First-principles data

| formula | symmetry | system | method | remark | result |
|---|---|---|---|---|---|
| diffusion of the Ti vacancy along the Σ11 (113)[1-10] symmetric tilt grain boundary in rock-salt TiN | - | - | RPBE | not checked against measurements | migration barrier along [33-2] 2.43 eV |
| CNTi2 | I4_1/amd, #141 | In(i) migration, alloy with ordered site occupancies | r2SCAN | not checked against measurements | migration energy along [100] 1.79 eV; activation energy for migration within the (001) plane 1.98 eV; migration energy for three-dimensional diffusion 2.18 eV; formation energy of the highest transition state for In migration, referenced to bulk In 14.63 eV; energy of the true interstitial relative to the lowest-energy configuration, in which it occupies a host site 1.18 eV; diffusion barrier between interstitial sites, excluding paths that rest on a host atom's site 0.60 eV |
| Si adatom on Ni/Si-terminated δ-Ni2Si(101) | - | without reconstruction, thermodynamically most stable termination | PBEsol | the same calculation in r2SCAN missed its lab check on pure metals' adatoms | migration barrier along [010] 0.84 eV; effective diffusion barrier along [010], formation energy plus migration barrier, stoichiometric crystal at 300 °C 1.03 eV |
| vanadium nitride | P-6m2, #187 | Fe(i) migration | r2SCAN | not checked against measurements | migration energy for three-dimensional diffusion 2.14 eV; formation energy of the highest transition state for Fe migration, referenced to bulk Fe 10.17 eV |